Simulation summary

According to r²SCAN+rVV10, the reaction MoCl5 → MoCl4* + Cl* at a full inhibitor layer of butanoic acid (bound by nPrCOOH → C4H7O* + O* + ½ H2; 3.9 per nm²), less one molecule per cell, on bare Mo(110) slab (1.54 nm² supercell) (remark: other bonds change too) has a QTAIM charge of the reacting Cl atom at the transition state of -0.61 e.